Calculated properties

The (100) surface of Sr5Se4Te in I4/m (19.9 Å film) was studied in PBEsol, where its E_vac − E_CBM equals 2.6 eV.
The (100) surface of Cs5F4Cl in C2/m (12.5 Å film) was studied in HISS, where its E_vac − E_CBM equals 0.5 eV.
Within vdW-DF-cx, a 2D form of C2N2H5Cl in Cmc2_1 (3-layer stack) (remark: doubtful) is found to have an E_vac − E_CBM of 4.1 eV.
Within r2SCAN, a Ga3AlPSb3(11-20) slab in P3m1 (4.2 Å thick) is found to have an E_vac − E_CBM of 3.7 eV.
A 2D form of NaAlP2Se6 in C2 (1 layer thick) was studied in r2SCAN+rVV10, where its E_vac − E_CBM equals 3.8 eV.
Within SCAN+rVV10, a NaLiO2(11-20) slab in P6_3/mmc (8.2 Å thick) is found to have an E_vac − E_CBM of 1.7 eV.
Within r2SCAN, a CsHg2InSe4(100) slab in I222 (13.7 Å thick) is found to have an E_vac − E_CBM of 3.5 eV.
Within rev-vdW-DF2, a 2D form of germanium phosphide (GeP) is found to have an E_vac − E_CBM of 4.6 eV.
The (010) surface of SrInClBr2 in P21/m (11.8 Å film) was studied in r2SCAN+SOC, where its E_vac − E_CBM equals 2.2 eV.
Within LDA, a (010) slab of scandium niobate (ScNbO4) in C2/c (10.5 Å thick) (remark: doubtful: the cells may differ in a second way, such as a distortion that only some of them made, so their differences needn't come from the stated change) is found to have an E_vac − E_CBM of 3.5 eV.
Within HSEsol, a monoclinic Cu2SiS3(010) slab in Cc (11.0 Å thick) is found to have an E_vac − E_CBM of 4.5 eV.
a Pb3Sn2STe4(11-20) slab in R3m (4.4 Å thick) was studied in vdW-DF2, where its E_vac − E_CBM equals 4.0 eV.
A sheet of InSnSe3 in P-31m (1 layer) was studied in rVV10, where its E_vac − E_CBM equals 5.1 eV.
a BiGaO3(11-20) slab in R-3 (7.8 Å thick) was studied in r2SCAN+D3(BJ)-ATM, where its E_vac − E_CBM equals 3.1 eV.
A thin film exposing the (100) face of Cs3Rb2I5 (approximately 8 Å thick, {211} in cubic notation, with sodium replacing the outermost cesium) was studied in r2SCAN, where its E_vac − E_CBM equals 1.7 eV.
The (100) surface of MgCu2GeSe4 in I-42m (14.3 Å film) was studied in PBEsol, where its E_vac − E_CBM equals 5.0 eV.